Relaxed structures from a DFT study of Ge on Al's site at the Sb core of the 30° Shockley partial in AlSb (F-43m)

They can include metastable forms and reference structures, such as a clean host or a free molecule. Learned potentials proposed many of the starting structures, and made any amorphous part.

The defect in the dipole's cell (Al287GeSb288, charge +1), relaxed in r2SCAN:
576
Lattice="23.3494 -21.4254 1.0394 22.1577 21.4254 -0.9375 0 0 17.4789" pbc="T T T"
Sb 13.607 10.243 -0.4
Al 16.153 11.128 -0.263
Al 31.293 11.132 -0.327
Sb 18.732 6.684 -0.212
Sb 26.311 6.665 -0.178
Al 28.826 7.548 -0.237
Al 21.264 7.562 -0.177
Sb 21.23 10.236 -0.19
Sb 28.789 10.222 -0.24
Al 23.756 11.119 -0.184
Sb 16.18 13.81 -0.234
Al 18.72 14.696 -0.155
Al 26.272 14.68 -0.176
Al 18.808 4.012 -0.142
Al 26.388 3.993 -0.119
Sb 23.754 13.797 -0.145
Sb 18.788 17.373 -0.062
Sb 26.293 17.362 -0.092
Al 24.003 0.432 0.038
Al 16.564 0.457 0.035
Al 21.324 18.281 -0.034
Sb 14.096 -0.493 0.124
Al 14.146 -3.177 0.295
Al 29.271 -3.119 0.252
Sb 31.911 -7.561 0.421
Sb 34.465 -3.909 0.416
Al 11.682 -6.868 0.499
Al 34.444 -6.612 0.523
Sb 11.709 -4.23 0.511
Sb 9.134 -7.634 0.648
Al 6.643 -3.181 0.772
Al 37.025 -3.065 0.911
Sb 6.701 -0.461 0.958
Al 4.233 0.509 1.027
Sb 44.898 -0.463 1.17
Al 42.397 0.449 1.234
Sb 4.594 3.154 1.317
Sb 37.196 -0.405 1.368
Al 7.158 3.999 1.417
Sb 7.24 6.681 1.484
Al 37.577 4.079 1.617
Sb 37.618 6.741 1.657
Al 9.789 7.549 1.704
Sb 12.45 3.072 1.837
Sb 35.072 3.257 1.811
Al 32.586 7.615 1.806
Sb 32.567 10.277 1.834
Al 12.344 11.172 1.76
Sb 14.913 6.684 1.867
Sb 30.094 6.675 1.939
Sb 17.43 10.247 1.935
Sb 10.436 -0.669 2.035
Al 14.982 4.01 1.953
Al 30.16 3.998 2.005
Sb 22.528 6.669 2.016
Al 17.453 7.57 1.959
Al 25.049 7.552 2.007
Sb 25.012 10.226 1.997
Al 19.965 11.129 1.992
Al 27.53 11.107 1.954
Sb 19.977 13.806 2.032
Sb 27.518 13.781 1.991
Sb 32.742 -0.454 2.12
Sb 20.078 3.113 2.066
Sb 27.654 3.104 2.069
Al 22.602 3.996 2.08
Al 22.505 14.695 2.051
Sb 22.558 17.373 2.143
Al 25.08 18.277 2.123
Sb 25.303 -0.461 2.217
Al 20.234 0.445 2.236
Al 27.815 0.432 2.18
Sb 17.721 -0.451 2.281
Al 12.83 0.449 2.258
Sb 20.398 -18.296 2.396
Al 22.913 -17.386 2.36
Sb 22.986 -14.712 2.441
Al 22.99 -6.687 2.447
Sb 22.929 -4.015 2.373
Al 17.878 -3.123 2.4
Al 25.452 -3.131 2.379
Al 17.969 -13.805 2.506
Al 25.51 -13.816 2.453
Sb 17.975 -11.134 2.534
Sb 25.543 -11.142 2.481
Al 28.076 -10.26 2.528
Al 20.49 -10.247 2.483
Sb 20.469 -7.575 2.464
Sb 28.072 -7.583 2.498
Al 15.42 -6.709 2.549
Sb 15.376 -4.032 2.498
Sb 30.565 -4.012 2.479
Al 33.092 -3.077 2.532
Al 30.605 -6.688 2.58
Al 10.396 -3.295 2.632
Al 35.056 0.718 2.62
Sb 33.165 -11.181 2.687
Al 12.933 -10.29 2.675
Sb 12.918 -7.623 2.71
Sb 35.716 -7.556 2.74
Al 7.868 -6.764 2.846
Sb 7.882 -4.093 2.917
Al 38.265 -6.7 2.98
Al 8.181 0.478 3.04
Sb 38.325 -4.022 3.07
Al 40.886 -3.143 3.171
Sb 3.102 -0.463 3.232
Al 0.597 0.458 3.296
Sb 41.153 -0.474 3.4
Al 38.655 0.4 3.504
Sb 8.507 3.097 3.575
Sb 38.802 3.102 3.752
Sb 11.078 6.623 3.917
Al 36.364 7.61 3.862
Al 11.089 3.924 3.95
Al 33.868 4.177 4.007
Sb 33.827 6.817 3.998
Al 13.616 7.56 4.029
Sb 13.614 10.253 3.971
Al 31.306 11.134 4.039
Al 28.833 7.562 4.129
Sb 28.796 10.235 4.128
Al 16.155 11.14 4.109
Sb 16.174 13.822 4.14
Sb 16.261 3.114 4.178
Sb 31.426 3.104 4.177
Al 18.798 4.003 4.233
Al 26.389 3.994 4.248
Sb 18.726 6.676 4.159
Sb 26.32 6.668 4.189
Al 21.258 7.559 4.194
Sb 21.231 10.235 4.179
Al 23.756 11.121 4.186
Sb 23.764 13.8 4.223
Al 18.715 14.7 4.22
Al 26.284 14.689 4.193
Al 31.521 0.408 4.33
Sb 23.876 3.106 4.273
Sb 18.773 17.377 4.32
Sb 26.337 17.372 4.276
Al 21.307 18.281 4.342
Sb 21.533 -0.454 4.41
Sb 29.02 -0.463 4.41
Al 24.04 0.435 4.392
Al 16.412 0.451 4.441
Sb 24.161 -18.29 4.537
Al 21.661 -3.125 4.548
Al 19.142 -17.398 4.598
Al 26.69 -17.378 4.56
Sb 26.776 -14.705 4.638
Al 21.725 -13.82 4.635
Sb 24.257 -7.578 4.641
Sb 19.149 -4.018 4.581
Sb 26.731 -4.024 4.587
Al 29.257 -3.124 4.629
Sb 13.882 -0.472 4.564
Sb 19.21 -14.718 4.674
Al 29.317 -13.829 4.706
Sb 21.747 -11.143 4.665
Sb 29.36 -11.146 4.723
Al 16.717 -10.255 4.73
Al 24.27 -10.252 4.662
Sb 16.696 -7.585 4.718
Al 19.208 -6.691 4.65
Al 26.787 -6.697 4.669
Al 14.101 -3.143 4.674
Sb 14.211 -11.159 4.827
Al 31.899 -10.251 4.847
Sb 31.917 -7.558 4.788
Sb 34.484 -3.907 4.78
Al 11.624 -6.702 4.88
Al 34.452 -6.612 4.889
Sb 11.593 -4.001 4.9
Sb 9.128 -7.619 5.016
Al 6.7 -3.162 5.149
Al 35.118 0.717 5.235
Al 37.067 -3.098 5.259
Sb 6.969 -0.477 5.257
Al 4.442 0.462 5.382
Sb 44.832 -0.462 5.559
Al 42.329 0.45 5.637
Sb 37.434 -0.473 5.717
Sb 4.636 3.132 5.68
Al 7.188 4.014 5.754
Sb 7.249 6.692 5.852
Al 37.604 4.082 5.956
Sb 37.626 6.744 6.026
Sb 35.116 3.234 6.135
Al 9.796 7.557 6.065
Al 12.346 11.18 6.129
Sb 12.405 3.052 6.22
Sb 14.903 6.668 6.241
Al 32.578 7.626 6.209
Sb 32.563 10.286 6.217
Al 14.953 3.987 6.33
Al 30.149 4.004 6.342
Sb 30.087 6.68 6.309
Al 17.444 7.562 6.329
Sb 17.428 10.24 6.302
Al 27.529 11.103 6.325
Sb 20.086 3.115 6.433
Sb 27.645 3.104 6.439
Al 22.608 3.998 6.448
Sb 22.531 6.67 6.384
Al 25.052 7.551 6.373
Sb 25.012 10.224 6.366
Al 19.964 11.124 6.361
Sb 19.981 13.801 6.397
Sb 27.514 13.776 6.366
Al 22.508 14.694 6.416
Sb 32.962 -0.393 6.472
Sb 22.566 17.372 6.503
Al 25.087 18.284 6.476
Sb 17.763 -0.456 6.588
Sb 25.27 -0.465 6.608
Al 20.264 0.447 6.572
Al 27.771 0.432 6.581
Al 22.903 -17.387 6.733
Sb 22.924 -4.016 6.749
Sb 20.383 -18.296 6.77
Sb 22.983 -14.711 6.811
Al 25.508 -13.81 6.822
Sb 25.545 -11.135 6.849
Sb 20.466 -7.573 6.84
Al 22.987 -6.689 6.82
Sb 15.381 -4.039 6.84
Sb 30.591 -3.989 6.842
Al 17.882 -3.127 6.755
Al 25.446 -3.133 6.752
Al 12.668 0.433 6.803
Al 17.975 -13.801 6.874
Sb 17.976 -11.131 6.908
Al 28.08 -10.253 6.898
Al 20.491 -10.246 6.856
Sb 28.083 -7.574 6.866
Al 15.426 -6.714 6.905
Al 30.618 -6.671 6.947
Al 33.123 -3.042 6.888
Al 12.933 -10.295 7.012
Sb 12.924 -7.633 7.008
Sb 33.168 -11.175 7.056
Sb 35.713 -7.55 7.113
Al 7.864 -6.772 7.225
Al 10.373 -3.282 7.2
Sb 7.863 -4.108 7.321
Al 38.26 -6.693 7.362
Sb 38.308 -4.013 7.468
Sb 3.13 -0.455 7.535
Al 40.867 -3.131 7.554
Al 0.629 0.461 7.619
Al 8.009 0.489 7.578
Sb 10.374 -0.663 7.809
Sb 41.066 -0.455 7.82
Al 38.556 0.475 7.964
Sb 8.466 3.118 7.955
Sb 38.785 3.15 8.136
Al 36.36 7.615 8.229
Al 11.059 3.937 8.323
Al 33.867 4.055 8.348
Sb 11.068 6.633 8.287
Sb 13.613 10.255 8.338
Sb 33.852 6.727 8.355
Al 13.609 7.563 8.397
Al 31.292 11.136 8.413
Sb 16.282 3.117 8.541
Sb 31.391 3.132 8.534
Sb 18.734 6.686 8.527
Al 28.826 7.549 8.503
Sb 21.231 10.237 8.549
Sb 28.789 10.223 8.5
Al 16.157 11.135 8.476
Sb 16.184 13.815 8.505
Al 31.607 0.469 8.615
Sb 23.873 3.103 8.646
Al 18.808 4.015 8.598
Al 26.388 3.993 8.621
Sb 26.311 6.666 8.561
Al 21.265 7.563 8.563
Al 23.756 11.12 8.555
Sb 23.754 13.796 8.595
Al 18.723 14.7 8.584
Al 26.271 14.683 8.562
Sb 26.297 17.361 8.647
Sb 29.099 -0.453 8.744
Sb 18.791 17.376 8.678
Al 21.328 18.283 8.705
Sb 21.49 -0.453 8.794
Al 24.003 0.432 8.777
Al 16.58 0.461 8.781
Sb 24.173 -18.288 8.897
Al 26.704 -17.38 8.907
Al 21.648 -3.124 8.92
Sb 14.124 -0.487 8.869
Al 19.143 -17.392 8.975
Sb 19.21 -14.714 9.046
Sb 26.781 -14.706 8.999
Al 21.727 -13.818 9.006
Sb 21.752 -11.142 9.035
Al 24.275 -10.25 9.032
Sb 24.264 -7.576 9.009
Al 19.194 -6.688 9.023
Al 26.794 -6.693 9.036
Sb 19.133 -4.014 8.954
Sb 26.742 -4.018 8.953
Al 14.144 -3.169 9.038
Al 29.271 -3.119 8.991
Al 29.322 -13.828 9.07
Sb 29.36 -11.145 9.094
Al 16.705 -10.255 9.101
Sb 16.679 -7.581 9.093
Sb 14.189 -11.138 9.199
Al 31.898 -10.25 9.215
Sb 31.912 -7.557 9.159
Al 11.684 -6.873 9.242
Sb 11.715 -4.241 9.249
Sb 34.466 -3.907 9.155
Al 34.445 -6.61 9.262
Sb 9.134 -7.631 9.386
Al 6.638 -3.154 9.519
Al 37.026 -3.063 9.649
Sb 6.699 -0.459 9.701
Al 4.251 0.494 9.787
Sb 44.907 -0.462 9.909
Al 42.403 0.449 9.974
Sb 37.197 -0.404 10.105
Sb 4.606 3.149 10.057
Al 7.17 4.022 10.124
Sb 7.238 6.698 10.231
Al 37.578 4.079 10.356
Sb 37.618 6.741 10.396
Al 9.789 7.559 10.435
Sb 35.072 3.258 10.549
Al 32.586 7.615 10.545
Al 12.346 11.178 10.498
Sb 12.447 3.081 10.559
Sb 14.916 6.689 10.604
Sb 32.567 10.277 10.572
Sb 10.456 -0.673 10.733
Al 14.977 4.013 10.687
Al 30.16 3.998 10.744
Sb 30.094 6.675 10.679
Al 17.455 7.573 10.698
Al 25.05 7.553 10.747
Sb 17.432 10.249 10.675
Sb 25.013 10.227 10.736
Al 19.966 11.13 10.732
Al 27.531 11.108 10.693
Sb 27.52 13.783 10.729
Sb 20.08 3.115 10.805
Sb 27.654 3.104 10.808
Al 22.604 3.998 10.819
Sb 22.529 6.671 10.756
Sb 19.978 13.807 10.772
Al 22.505 14.696 10.79
Sb 32.742 -0.454 10.859
Al 27.815 0.432 10.919
Sb 22.558 17.374 10.884
Al 25.08 18.278 10.857
Sb 25.303 -0.461 10.957
Sb 17.733 -0.45 11.026
Al 20.242 0.447 10.98
Al 12.834 0.457 10.983
Sb 20.398 -18.296 11.135
Al 22.913 -17.387 11.095
Sb 22.929 -4.015 11.112
Al 17.88 -3.122 11.141
Al 25.452 -3.131 11.118
Sb 22.988 -14.712 11.18
Al 17.969 -13.805 11.245
Al 25.513 -13.817 11.188
Sb 25.544 -11.142 11.22
Al 20.491 -10.247 11.221
Sb 20.47 -7.575 11.203
Sb 28.073 -7.583 11.239
Al 22.99 -6.687 11.185
Sb 15.378 -4.031 11.237
Sb 30.565 -4.011 11.218
Sb 17.975 -11.134 11.272
Al 28.077 -10.26 11.269
Al 15.42 -6.708 11.29
Al 30.605 -6.687 11.32
Al 33.092 -3.077 11.271
Sb 33.166 -11.173 11.427
Al 12.934 -10.291 11.417
Al 10.403 -3.286 11.359
Al 35.057 0.718 11.358
Sb 12.92 -7.626 11.453
Sb 35.717 -7.552 11.479
Al 7.871 -6.761 11.586
Al 38.266 -6.698 11.719
Sb 7.888 -4.089 11.651
Al 8.205 0.478 11.742
Sb 38.325 -4.02 11.81
Al 40.886 -3.142 11.91
Sb 3.091 -0.462 11.98
Al 0.59 0.46 12.045
Sb 41.153 -0.473 12.137
Al 38.654 0.401 12.242
Sb 8.51 3.098 12.291
Sb 38.801 3.102 12.49
Sb 11.078 6.629 12.65
Al 36.365 7.609 12.602
Al 11.086 3.933 12.669
Al 33.868 4.176 12.746
Sb 33.827 6.816 12.737
Sb 13.614 10.255 12.709
Al 13.617 7.563 12.764
Al 16.155 11.141 12.848
Al 31.309 11.131 12.778
Sb 16.262 3.116 12.911
Sb 31.426 3.104 12.916
Sb 18.727 6.678 12.898
Sb 26.32 6.668 12.928
Al 21.26 7.56 12.934
Al 28.834 7.561 12.868
Sb 21.232 10.236 12.918
Sb 28.797 10.235 12.867
Al 23.758 11.122 12.925
Sb 16.174 13.823 12.88
Al 26.286 14.689 12.93
Sb 23.877 3.106 13.013
Al 18.8 4.004 12.971
Al 26.389 3.994 12.987
Sb 23.765 13.802 12.963
Al 18.714 14.7 12.959
Sb 26.335 17.376 13.014
Sb 29.021 -0.463 13.15
Al 24.043 0.436 13.133
Al 31.522 0.408 13.069
Sb 18.77 17.377 13.06
Al 21.304 18.281 13.08
Sb 21.537 -0.454 13.153
Al 16.417 0.453 13.179
Sb 24.158 -18.288 13.276
Al 19.142 -17.398 13.336
Al 26.685 -17.375 13.279
Sb 19.152 -4.019 13.321
Sb 26.731 -4.024 13.326
Al 21.663 -3.125 13.288
Sb 13.882 -0.469 13.293
Sb 19.21 -14.718 13.413
Sb 26.775 -14.703 13.378
Al 21.725 -13.82 13.372
Al 29.316 -13.825 13.446
Sb 21.747 -11.143 13.404
Al 24.27 -10.252 13.4
Sb 24.257 -7.578 13.38
Al 19.21 -6.692 13.39
Al 26.787 -6.697 13.409
Al 14.105 -3.14 13.413
Al 29.257 -3.124 13.368
Sb 29.359 -11.143 13.469
Al 16.718 -10.256 13.469
Sb 16.698 -7.586 13.457
Sb 31.917 -7.557 13.529
Sb 34.484 -3.907 13.52
Sb 14.213 -11.16 13.568
Al 31.899 -10.25 13.587
Al 11.627 -6.699 13.621
Al 34.451 -6.611 13.629
Sb 11.593 -3.994 13.632
Sb 9.132 -7.622 13.752
Al 6.707 -3.183 13.89
Al 37.066 -3.098 13.999
Sb 6.956 -0.465 13.985
Al 35.117 0.717 13.973
Al 4.413 0.479 14.134
Sb 44.819 -0.461 14.302
Al 42.319 0.452 14.379
Sb 4.618 3.141 14.415
Al 7.168 4.003 14.446
Sb 37.433 -0.473 14.455
Sb 7.249 6.681 14.595
Al 37.605 4.081 14.695
Sb 37.627 6.743 14.765
Al 9.796 7.55 14.799
Sb 12.407 3.069 14.943
Sb 35.116 3.234 14.874
Al 32.579 7.625 14.949
Al 12.344 11.175 14.869
Sb 14.902 6.67 14.978
Sb 30.088 6.68 15.048
Sb 17.427 10.239 15.041
Sb 32.565 10.284 14.957
Al 14.964 3.99 15.066
Al 30.149 4.004 15.081
Sb 22.531 6.67 15.123
Al 17.445 7.562 15.068
Al 25.052 7.551 15.113
Sb 25.012 10.224 15.105
Al 19.964 11.123 15.1
Al 27.53 11.101 15.064
Sb 19.98 13.8 15.137
Sb 27.512 13.775 15.104
Sb 32.962 -0.393 15.212
Sb 20.086 3.115 15.172
Sb 27.645 3.105 15.179
Al 22.608 3.997 15.188
Al 22.507 14.693 15.155
Sb 22.562 17.371 15.242
Al 25.082 18.278 15.214
Sb 17.76 -0.457 15.328
Sb 25.271 -0.464 15.349
Al 20.263 0.446 15.313
Al 27.772 0.432 15.321
Sb 20.38 -18.295 15.509
Al 22.9 -17.384 15.47
Sb 22.925 -4.017 15.489
Al 17.884 -3.128 15.494
Al 25.447 -3.133 15.492
Al 12.679 0.464 15.519
Sb 22.98 -14.709 15.551
Al 17.975 -13.802 15.613
Al 25.504 -13.807 15.559
Sb 17.976 -11.132 15.647
Sb 25.543 -11.133 15.589
Al 28.078 -10.251 15.64
Al 20.492 -10.247 15.595
Sb 20.468 -7.574 15.58
Sb 28.082 -7.572 15.607
Al 15.428 -6.716 15.644
Al 22.988 -6.689 15.56
Sb 15.383 -4.041 15.577
Sb 30.591 -3.989 15.583
Al 33.123 -3.042 15.629
Sb 12.924 -7.631 15.747
Al 30.617 -6.671 15.687
Sb 33.167 -11.181 15.796
Al 12.934 -10.295 15.752
Sb 35.711 -7.554 15.853
Al 10.366 -3.294 15.93
Al 7.867 -6.79 15.962
Al 38.258 -6.695 16.102
Sb 7.864 -4.119 16.059
Sb 38.305 -4.015 16.208
Al 40.864 -3.132 16.294
Sb 3.112 -0.459 16.273
Ge 8.011 0.469 16.315
Al 0.612 0.465 16.359
Sb 10.382 -0.661 16.594
Sb 41.058 -0.456 16.562
Al 38.551 0.475 16.704
Sb 8.447 3.121 16.672
Sb 38.784 3.149 16.876
Sb 11.053 6.613 17.028
Al 36.361 7.614 16.968
Al 11.089 3.91 17.074
Al 33.868 4.054 17.088
Sb 33.852 6.727 17.095
Al 13.605 7.548 17.137
Sb 16.279 3.114 17.281
Sb 31.392 3.132 17.274
Al 31.608 0.469 17.355
Sb 23.873 3.103 17.386
Sb 21.489 -0.454 17.534
Sb 29.1 -0.453 17.484
Sb 24.167 -18.286 17.637
Al 26.694 -17.37 17.646
Al 19.142 -17.392 17.716
Sb 26.776 -14.7 17.738
Al 21.725 -13.818 17.746
Sb 24.264 -7.576 17.75
Sb 19.133 -4.015 17.694
Sb 26.742 -4.016 17.693
Al 21.648 -3.124 17.659
Sb 19.209 -14.714 17.786
Al 29.319 -13.833 17.809
Sb 21.751 -11.142 17.775
Sb 29.359 -11.15 17.833
Al 16.706 -10.256 17.84
Al 24.274 -10.25 17.773
Sb 16.68 -7.583 17.832
Al 19.195 -6.689 17.762
Al 26.793 -6.691 17.777
Sb 14.19 -11.139 17.938
Al 31.897 -10.255 17.955
